Computed values

Crystal, Space group, System, Functional, Result, lab value
Cd3ZnS4, P-43m, -0.5% biaxial strain in the (001) plane, DFT-PBEsol, density 4.763 g/cc; mean nearest-neighbor separation 2.404 Å; minimum distance from Zn to its nearest neighbors 2.338 Å; distance from zinc to the furthest atom in its first coordination sphere 2.338 Å; ε⊥ (normal to the (001) plane) 0.701 %, -
Ti2Mo4Co7, #160, -, DFT-PBEsol, density 9.270 g/cc; mean nearest-neighbor separation 2.441 Å; length of lattice vector a 4.700 Å; unit cell dimension c 25.06 Å; Ti-site bond distance averaged over the first neighbor shell 2.770 Å, -
silicon carbide (SiC), #187, -, DFT-PBE, density 3.619 g/cc; mean nearest-neighbor separation 2.099 Å; length of lattice vector a 2.871 Å; unit cell dimension c 2.577 Å; shortest Si–X distance (X any atom) 2.099 Å, "SiC (α, P63mc): density = 3.2 g/cm³ (ceramic, sintered)"
ordered Hf0.5Zr0.5GeO4, #115, -, DFT-PBEsol, density 6.085 g/cc; mean nearest-neighbor separation 1.930 Å; length of lattice vector a 3.815 Å; unit cell dimension c 10.18 Å; Ge-site bond length averaged over the 6 nearest neighbours 1.928 Å, -
fluorite HfH2, Fm-3m, -, DFT-PBEsol, density 11.75 g/cc; mean nearest-neighbor separation 2.023 Å; length of lattice vector a 4.672 Å; Hf-site bond length averaged over the 8 nearest neighbours 2.023 Å, "HfH2 (fct, I4/mmm): density = 11.36 g/cm³"
SbGaN2, #156, -, DFT-PBEsol, density 5.756 g/cc; mean nearest-neighbor separation 2.018 Å; length of lattice vector a 3.234 Å; unit cell dimension c 6.993 Å; Sb-site bond length averaged over the 4 nearest neighbours 2.422 Å, -
AlB5P6, #38, -, PBE+D3(BJ), density 2.261 g/cc; mean nearest-neighbor separation 1.883 Å; length of lattice vector a 6.830 Å; unit-cell edge length b 3.281 Å; unit cell dimension c 17.50 Å; P-site bond distance averaged over the first neighbor shell 1.880 Å, -
WTaSe2Te2, #156, -, PBE+D3(BJ), density 9.515 g/cc; mean nearest-neighbor separation 2.630 Å; length of lattice vector a 3.455 Å; unit cell dimension c 13.13 Å; Ta-site bond length averaged over the 6 nearest neighbours 2.678 Å, -
Cu3Sn, #221, -, DFT-PBEsol, density 9.252 g/cc; mean nearest-neighbor separation 2.698 Å; length of lattice vector a 3.815 Å; Cu-site bond length averaged over the 12 nearest neighbours 2.698 Å, Cu3Sn (phase not stated): density = 8.9 g/cm³ (298 K)
ordered Sn0.125Si0.875, #121, -, DFT-PBEsol, density 3.038 g/cc; mean nearest-neighbor separation 2.379 Å; length of lattice vector a 5.569 Å; unit cell dimension c 11.11 Å; Sn-site bond length averaged over the 4 nearest neighbours 2.558 Å, -
ordered AlP0.5As0.5, #115, -, DFT-PBEsol, density 3.064 g/cc; mean nearest-neighbor separation 2.400 Å; length of lattice vector a 3.944 Å; unit cell dimension c 5.568 Å; Al-site bond length averaged over the 4 nearest neighbours 2.414 Å, -
tetragonal perovskite strontium stannate, -, -, DFT-r2SCAN, density 6.342 g/cc; mean nearest-neighbor separation 2.165 Å; length of lattice vector a 5.685 Å; unit cell dimension c 8.241 Å; shortest Sn–X distance (X any atom) 2.053 Å, "SrSnO3 (orthorhombic, Pnma): density = 6.56 g/cm³ (powder, X-ray density)"
SnGe6Pb, #6, -, DFT-PBE, density 5.710 g/cc; mean nearest-neighbor separation 2.559 Å; length of lattice vector a 7.401 Å; unit-cell edge length b 4.265 Å; unit cell dimension c 7.443 Å; angle between the a and c axes of the conventional cell 109.5 deg, -
ordered HgTe0.25Se0.75, #215, +1% biaxial strain in the (001) plane, DFT-PBEsol, density 7.939 g/cc; mean nearest-neighbor separation 2.693 Å; minimum distance from Se to its nearest neighbors 2.679 Å; distance from selenium to the furthest atom in its first coordination sphere 2.681 Å; ε⊥ (normal to the (001) plane) -1.549 %, -
tin dioxide (SnO2), #122, -, DFT-PBEsol, density 3.808 g/cc; mean nearest-neighbor separation 1.948 Å; length of lattice vector a 5.777 Å; unit cell dimension c 7.875 Å; Sn-site bond length averaged over the 4 nearest neighbours 1.948 Å, "SnO2 (tetragonal, hexagonal or orthorhombic): density = 6.95 g/cm³"
TaP4, #123, -, DFT-PBEsol, density 6.190 g/cc; mean nearest-neighbor separation 2.296 Å; length of lattice vector a 5.070 Å; unit cell dimension c 3.182 Å; P-site bond length averaged over the 5 nearest neighbours 2.485 Å, -
Al5InN6, #12, -, DFT-PBEsol, density 5.095 g/cc; mean nearest-neighbor separation 2.007 Å; length of lattice vector a 9.747 Å; unit-cell edge length b 2.932 Å; unit cell dimension c 8.402 Å; angle between the a and c axes of the conventional cell 115.0 deg, -
WSeTe, #187, P-6m2 order with 7% unlike pairs, rev-vdW-DF2, density 9.426 g/cc; mean nearest-neighbor separation 2.630 Å; length of lattice vector a 3.416 Å; unit cell dimension c 27.22 Å, -
zinc-blende hafnium carbide, #216, -, DFT-PBEsol, density 10.15 g/cc; mean nearest-neighbor separation 2.163 Å; length of lattice vector a 4.995 Å; shortest Hf–X distance (X any atom) 2.163 Å, "HfC (NaCl type, Fm-3m): density = 12.67 g/cm³ (X-ray density)"
Ga2NAs, #160, -, DFT-PBEsol, density 5.679 g/cc; mean nearest-neighbor separation 2.091 Å; length of lattice vector a 3.575 Å; unit cell dimension c 18.10 Å; N-site bond length averaged over the 4 nearest neighbours 2.082 Å, -
TiNbO4, Cmmm, -, DFT-PBEsol, density 5.145 g/cc; mean nearest-neighbor separation 1.982 Å; length of lattice vector a 6.621 Å; unit-cell edge length b 6.756 Å; unit cell dimension c 2.955 Å; Nb-site bond length averaged over the 6 nearest neighbours 2.021 Å, -
HfGeO4, P-421m, -, DFT-PBE, density 7.770 g/cc; mean nearest-neighbor separation 1.953 Å; length of lattice vector a 4.668 Å; unit cell dimension c 6.181 Å; Hf-site bond length averaged over the 6 nearest neighbours 2.081 Å, -
Sn3Nb3C4Ge2, #156, -, rev-vdW-DF2, density 6.280 g/cc; mean nearest-neighbor separation 2.213 Å; length of lattice vector a 3.407 Å; unit cell dimension c 21.78 Å; Nb-site bond distance averaged over the first neighbor shell 2.069 Å, -
ordered AlSe0.5S0.5, #187, -, PBE+D3(BJ), density 2.993 g/cc; mean nearest-neighbor separation 2.382 Å; length of lattice vector a 3.636 Å; unit cell dimension c 15.99 Å; Al-site bond length averaged over the 4 nearest neighbours 2.428 Å, -
In4GaAlAs6, #156, -, DFT-PBEsol, density 5.271 g/cc; mean nearest-neighbor separation 2.546 Å; length of lattice vector a 4.196 Å; unit cell dimension c 20.78 Å; As-site bond distance averaged over the first neighbor shell 2.576 Å, -
La2CoNbS6, #123, -, DFT-PBEsol, density 5.330 g/cc; mean nearest-neighbor separation 2.431 Å; length of lattice vector a 6.400 Å; unit cell dimension c 4.731 Å; Nb-site bond length averaged over the 6 nearest neighbours 2.364 Å, -
alpha-quartz silica, #154, -, DFT-PBEsol, density 2.592 g/cc; mean nearest-neighbor separation 1.619 Å; length of lattice vector a 4.950 Å; unit cell dimension c 5.442 Å; shortest Si–X distance (X any atom) 1.619 Å, "density = 2.655 g/cm³ (quartz, given as specific gravity), a = 4.9, c = 5.397 Å (α-quartz, single crystal)"
cubic barium fluoride, #225, -2% biaxial strain in the (110) plane, DFT-PBE, density 4.802 g/cc; mean nearest-neighbor separation 2.681 Å; minimum distance from F to its nearest neighbors 2.681 Å; distance from fluorine to the furthest atom in its first coordination sphere 2.722 Å; ε⊥ (normal to the (110) plane) 1.820 %, "unstrained BaF2 (fluorite, Fm-3m): density = 4.886 g/cm³ (298 K, X-ray density)"
Sr2SnTiO6, #25, -, DFT-PBE, density 5.517 g/cc; mean nearest-neighbor separation 2.109 Å; length of lattice vector a 4.032 Å; unit-cell edge length b 8.014 Å; unit cell dimension c 4.078 Å; Sn-site bond length averaged over the 6 nearest neighbours 2.044 Å, -
WHfSe2Te2, P-6m2, -, rev-vdW-DF2, density 8.576 g/cc; mean nearest-neighbor separation 2.713 Å; length of lattice vector a 3.593 Å; unit cell dimension c 13.43 Å; Hf-site bond length averaged over the 6 nearest neighbours 2.678 Å, -
MoNiSi2, Pmn21, -, DFT-PBE, density 6.819 g/cc; mean nearest-neighbor separation 2.384 Å; length of lattice vector a 4.162 Å; unit-cell edge length b 5.186 Å; unit cell dimension c 4.757 Å; Mo-site bond length averaged over the 11 nearest neighbours 2.680 Å, -
RbW2O6, Fm-3m, +3% biaxial strain in the (001) plane, DFT-PBEsol, density 7.413 g/cc; mean nearest-neighbor separation 2.052 Å; minimum distance from O to its nearest neighbors 1.925 Å; distance from oxygen to the furthest atom in its first coordination sphere 1.999 Å; ε⊥ (normal to the (001) plane) -0.800 %, -